{"compound": "Co3Si", "space_group": "P63/mmc", "system": "In_Co defect, 1 in 18", "method": "HSE", "remark": "doubtful: it includes the strain energy of another functional's geometry", "substitution energy E_sub [eV]": 1.34}
{"compound": "BiMgRb", "space_group": "P4/nmm", "method": "GGA-PBEsol", "C13 [GPa]": 11.41, "C33 [GPa]": 27.95, "C44 [GPa]": 8.62, "Poisson's ratio (Voigt–Reuss–Hill average)": 0.242, "aggregate compressional wave velocity V_P [km/s]": 2.682, "transverse acoustic velocity v_T in polycrystalline form [km/s]": 1.565}